formula  case  method  remark  result
the reaction MoOCl4* → MoOCl3* + Cl* on Mo(321) precovered with 16.2 B per nm²  1.11 nm² cell  harmonic transition-state theory on optB88-vdW//rev-vdW-DF2  the same calculation in rev-vdW-DF2 missed its lab check on clean surfaces' barriers; the search may have missed a lower arrangement of the layer; may be too fast, as any rise to the separated fragments isn't counted  log10 γ at 300 °C, γ = reaction probability per gas-surface collision 0.0
RhCl(PF3)2* → RhCl(PF3)* + PF3* on CO-precovered Rh(211) (7.3 CO/nm²)  1.78 nm² cell  harmonic transition-state theory on optB88-vdW//rev-vdW-DF2  the same calculation in rev-vdW-DF2 missed its lab check on clean surfaces' barriers; may be too fast, as any rise to the separated fragments isn't counted  base-10 logarithm of the reaction probability per incident gas molecule at 300 °C, if not blocked by the layer 0.0
reaction N2H4* → 2 NH2* on Ru(10-15) precovered with 2.4 Me-amd per nm²  1.69 nm² cell, Me-amd: N,N'-dimethylacetamidinate  harmonic transition-state theory on r2SCAN+rVV10//rev-vdW-DF2  the same calculation in rev-vdW-DF2 missed its lab check on clean surfaces' barriers; any barrier to entering the layer is left out  base-10 logarithm of the reaction probability per incident gas molecule at 300 °C, if not blocked by the layer 0.0
SiH3N(CH3)2* splitting into N(CH3)2* and SiH3* on the (111) facet of C54-TiSi2, Si-terminated, with 13.2 F per nm² preadsorbed  1.36 nm² cell  harmonic transition-state theory on rev-vdW-DF2  this method missed its lab check on clean surfaces' barriers; the layer has a lower arrangement that the search missed; the barrier may be too high, as the path starts above the reactants' lowest state; the surface itself rearranges; counts from the reactant's rearranged layer; the top may be too high, as its layer is in a higher form than the reactant's; the search may have missed a lower arrangement of the layer; may include a further rebuilding of the surface; the layer is metastable; any barrier to entering the layer is left out; may be too fast, as any rise to the separated fragments isn't counted  base-10 logarithm of the reaction probability per incident gas molecule at 300 °C, if not blocked by the layer -7.8